| Crystal | Space group | System | Theory | Remark | Density of states within about 0.2 eV of the Fermi level [states/eV per atom] |
|---|---|---|---|---|---|
| (100) monoclinic ordered TiSi0.5Ge1.5 surface | #5 | slab thickness = 8.6 Å | GGA-PBE | - | 0.513 |
| (100) tetragonal LaSbTe surface | #129 | slab thickness = 11.1 Å | GGA-PBEsol | doubtful | 0.493 |
| YP | Fm-3m | (001) surface, 11.2 Å film | rev-vdW-DF2 | - | 0.079 |
| cubic TiTaRu2 | #225 | - | GGA-PBEsol | doubtful | 0.877 |